Task: estimate the PBEsol result for Zn2SnS4 (I-4, no. 82) (using the Zn2SnSe4 cell parameters).
Answer: lowest Γ-point phonon frequency excluding acoustic modes (imaginary reported as negative) 90.79 cm⁻¹

Task: estimate the r2SCAN result for KRbCdZn2Se4 (Cm).
Answer: electron effective mass 0.21 m0

Task: estimate the PET-OMAD-S (machine-learned potential) result for Y2Sc2GaN5 (Immm) (remark: doubtful: the cell is unstable against strain in DFT).
Answer: bulk modulus 178 GPa

Task: estimate the GLLB-SC result for BaAg2S2 (I41/amd, no. 141).
Answer: calculated band-gap energy 3.96 eV

Q: What does r2SCAN-L give for SrCo2Sn2 (I4/mmm, no. 139)?
A: The calculated band-gap energy is 0.00 eV.

Q: What does PBEsol give for Sr4Ca2P3At3 (C2/m, no. 12)?
A: The longitudinal sound speed in the polycrystalline material is 3.460 km s⁻¹, the aggregate shear-wave velocity VS is 2.000 km s⁻¹ and the Debye temperature from elastic constants is 206.2 K.

Q: What does PBEsol give for NbIrAgPt (Pmmm, no. 47) (using the NbIrRhPt cell parameters)?
A: The calculated band-gap energy is 0.00 eV.

Task: estimate the HSE06 result for Cu3BiS4 (I-42m, no. 121).
Answer: calculated band-gap energy 0.00 eV

Task: estimate the HSE06 result for LiPbN (P63mc, no. 186) (remark: doubtful: it includes the strain energy of another functional's geometry).
Answer: E_f 0.04 eV per atom

Q: What does PBEsol give for Rb4NaH5 (R-3m, no. 166)?
A: The calculated min. direct gap is 2.737 eV.

Q: What does PBEsol0 give for SrB2C2 (I4/mcm, no. 140)?
A: The calculated min. direct gap is 2.011 eV.

Task: estimate the SOGGA result for WZnAl2 (I-4m2) (+1% biaxial strain in the (001) plane) (remark: without LO-TO splitting).
Answer: highest optical phonon frequency at Γ 353 cm⁻¹

Q: What does PBEsol give for LiScPtSi (F-43m) (-1% biaxial strain in the (001) plane)?
A: The ΔE vs. the undeformed cell is 1.772 meV per atom and the half-trace of the in-plane stress tensor (compression negative) is -1.827 GPa.

Q: What does r2SCAN give for CaLaPd2As2 (P-3m1, no. 164) (uniaxially strained by +3.6% along [11-20]) (remark: without LO-TO splitting)?
A: The highest optical phonon frequency at Γ is 214 cm⁻¹.

Task: estimate the HSE06 result for Pb4Se3Te (R-3m, no. 166).
Answer: calculated min. direct gap 0.889 eV

Task: estimate the PET-OMat-S (machine-learned potential) result for Na2In2SeTe3 (C2, no. 5).
Answer: bulk modulus 21 GPa